ScAl in Pm-3m, Mo on Sc's site by optB86b-vdW on r²SCAN geometries => magnetic moment on the Mo atom 0 μ_B